Computed values

ordered W0.25Mo0.75Se2 in P63/mmc, no. 194
functional: HSE06+D3
average volume per atom: 19 Å³ per atom